First-principles data

Within MS1, Te incorporated on the Se sublattice (site 1 of 6) in a sheet of Mo4 S4 Se6 W1 (1 of 12 replaced) (remark: doubtful: it includes the strain energy of another functional's geometry) is found to have an energy of substitution of 0.63 eV.
Within DFT-PBEsol, Fe incorporated on the Os sublattice in Dy1 Os2 Si2 (#139) (25% Fe-doped) is found to have a density of states within about 0.4 eV of the Fermi energy of 1.441 states/eV per atom, a near-E_F spin polarization of -56.68 %, a total magnetization of the cell of 9.887 μB and a max. atomic spin moment m_s of 4.761 μB.
A neutral vacant Nb site (8-fold site) in Nb6 W1 Zn1 (#139) (32-atom host supercell) was studied in DFT-r2SCAN, where its density of states within about 0.4 eV of the Fermi energy equals 0.970 states/eV per atom.
Within DFT-HSE06, Bi incorporated on the Si sublattice (next to 4 Mo, 1 Si and 4 Ti) in Mo3 Si4 Ti2 (#14) (1 of 16 replaced) is found to have a density of states within about 0.4 eV of the Fermi energy of 0.480 states/eV per atom.
Within DFT-PBEsol, Pd3 Pt1 Sc2 Zn3 (#8) is found to have an enthalpy of formation of -0.76 eV atom⁻¹.
The (110) facet of AgBO2 (silver metaborate) (#122) (14.8 Å thick film) was studied in DFT-r2SCAN, where its calculated E_g equals 1.82 eV.
the (110) Ag2 Al1 Pd2 surface (#139) (8.2 Å thick film) was studied in r2SCAN+SOC, where its vacuum work function equals 4.47 eV.
Within r2SCAN+D4, Hg incorporated on the Zn sublattice in Cd3 Se4 Zn1 (#215) (1 of 4 replaced) (remark: doubtful: it includes the strain energy of another functional's geometry) is found to have an energy of substitution of 1.18 eV.
A neutral Ge-on-Bi antisite in Bi2 Ge1 Se4 (#166) (biaxial ε_∥ = +0.8%, (0001) plane in the ordered lattice's basis, cell size 28 atoms) was studied in DFT-PBEsol, where its average outward displacement of the defect's nearest neighbors equals -0.224 Å and its displacement d_max of the most displaced host atom equals 0.281 Å.
Within r2SCAN+rVV10, Pb incorporated on the Al sublattice in Al1 Co1 Mn2 (#216) (1 of 8 replaced) (remark: doubtful: the run may have ended in a false, metastable or unconverged electronic or spin state) is found to have an energy of substitution of 1.91 eV.
Within r2SCAN+D3(BJ), Se substituting for As in BeGeAs2 (I-42d) (1 in 20) is found to have a calculated largest gap near E_F of 0.860 eV and a calculated E_LUMO − E_HOMO of 0.000 eV.
Within DFT-PBEsol, the (110) Fe2 Mn5 Ni3 surface (#65) (6.9 Å thick film) (remark: doubtful) is found to have a magnetic moment of 1.75 μ_B/atom.
InPS2Se2 (C2) was studied in PET-MAD-S 1.6 (machine-learned potential) (remark: without LO-TO splitting), where its maximum zone-center phonon frequency (no LO-TO splitting) equals 526 cm⁻¹.
Within DFT-PBEsol, the (100) In2 Pd1 surface (#140) (13.1 Å thick film) is found to have a density of states within about 0.2 eV of the Fermi energy of 0.435 states/eV per atom.
the (001) O5 Sc2 Ti1 surface (#63) (20.0 Å thick film) was studied in HSE03, where its ionization energy equals 8.22 eV.
Within HSE12, Mg incorporated on the Ag sublattice in Ag1 Cu1 Ga4 (#123) (1 of 4 replaced) is found to have a density of states within about 0.4 eV of the Fermi energy of 0.246 states/eV per atom.